Calculated properties

gaseous MoCl4Br, name: bromotetrachloromolybdenum by ωB97X-D3(BJ) => widest Cl–Mo–Cl angle 171 deg
gaseous Mo(CF3)Cl5, name: pentachloro(trifluoromethyl)molybdenum by ωB97X-D3(BJ) => widest Cl–Mo–Cl angle 169 deg
gaseous MoEtCl4, name: tetrachloro(ethyl)molybdenum by ωB97X-D3(BJ) => widest Cl–Mo–Cl angle 163 deg
gaseous Mo(CF3)Cl5⁻, doublet, anion of: pentachloro(trifluoromethyl)molybdenum by ωB97X-D3(BJ) => widest Cl–Mo–Cl angle 172 deg